Calculations on interstitial oxygen near the interface of SiO2 on Si3N4 (0.5 Å inside a-SiO2 from interface 2, Si coordination number 2 (q = +2) and 2 (q = -2)) with r2SCAN (remark: one site in one model; includes a wider rearrangement of the stack; its depth differs with its charge; the same calculation in HSE06 missed its lab check) yield a (0/-2) charge transition level above the VBM of amorphous Si3N4 of 0.82 eV.